First-principles data

ThRu (Pm-3m), (100) surface; r2SCAN+rVV10; work function φ: 3.82 eV
(221) La3Al surface (Pm-3m, cubic); DFT-PBE; work function φ: 2.78 eV
(100) RbNaPd4P4 surface (Pmc21, orthorhombic); DFT-r2SCAN; work function φ: 1.79 eV
CaNi2Ge2 (I4/mmm), (103) surface, no spin; DFT-r2SCAN; work function φ: 3.96 eV
BaPdHg (P63/mmc), (0001) surface; DFT-r2SCAN; work function φ: 1.84 eV
Ni2B (dinickel boride) (I4/mcm, tetragonal), (101) surface plane, non-spin-polarized; DFT-PBE; work function φ: 4.87 eV
CsPt2Zn (Cmmm), (001) surface; DFT-PBE; work function φ: 1.43 eV
LiMgPd (Cmmm), (010) surface, another cut; DFT-r2SCAN; work function φ: 3.76 eV